In0.125Al0.875Sb/In0.25Ga0.75As0.5Sb0.5 on GaSb(001); HSE06 + SOC; electron barrier from the first layer into the second: -0.954 eV; hole barrier from the first layer into the second: -0.151 eV; calculated first layer's gap: 1.352 eV; calculated second layer's gap: 0.246 eV
Ga0.1875In0.8125Sb/Al0.0625In0.9375Sb interface grown on InSb(001); HSE06 + SOC (remark: a layer has next to no gap); electron barrier from the first layer into the second: 0.126 eV; hole barrier from the first layer into the second: 0.068 eV; calculated first layer's gap: -0.034 eV; calculated second layer's gap: 0.160 eV